Simulation summary

Compound & Space group & Method & Calculated band gap [eV] \\
\hline
Na5LiB2P4 & P2_1, #4 & r²SCAN+rVV10 & 2.18 \\
Sr2Pt & Fm-3m & DFT (PBEsol) & 0.00 \\